First-principles data

TASK run on rhombohedral CdInPS(11-20) [R3m], 8.3 Å thick finished: ionization potential = 5.89 eV
rev-vdW-DF2 run on monoclinic HfS6Sn2 [C2/m], 2D slab, 1L finished: ionization potential = 6.77 eV
r2SCAN+D4 run on rhombohedral BeHgS2(11-20) [R3m], 5.6 Å thick finished: ionization potential = 6.15 eV
MS2 run on cubic KNaRbSb(110) [F-43m], 8.6 Å thick finished: ionization potential = 2.23 eV
r²SCAN run on hexagonal AgAuNa2Te2(11-20) [P-6m2], 4.7 Å thick finished: ionization potential = 4.49 eV
r²SCAN run on TlSbTeO6 [P312], (11-20) surface, 5.3 Å film finished: ionization potential = 6.90 eV
r²SCAN run on rhombohedral F6IrK(11-20) [R-3m], 11.4 Å thick finished: ionization potential = 7.37 eV
r²SCAN run on cubic CrH6Sc2(111) [Fm-3m], 7.5 Å thick finished: ionization potential = 3.09 eV
rVV10 run on monoclinic Pt2Se8SnTi [Cm], 2D slab, 3-layer (remark: doubtful: the reference from which the result counts may be unsound) finished: ionization potential = 5.42 eV
HSE12s run on orthorhombic ordered Sr0.5Ca1.5Ge(110) [Pmc2_1], 8.5 Å thick finished: ionization potential = 2.56 eV
r2SCAN+rVV10 run on SrS2 [C2/c], (010) surface, 11.2 Å film finished: ionization potential = 4.40 eV
GGA-PBEsol run on orthorhombic ordered AlAs0.2Sb0.8(100) [Imm2], 8.6 Å thick finished: ionization potential = 4.99 eV